First-principles data

[PET-OMat-S (machine-learned potential)] Ba2ZrTiO6 (Fm-3m), Pb substituting for Ba, 1 in 8: substitutional energy = 4.0 eV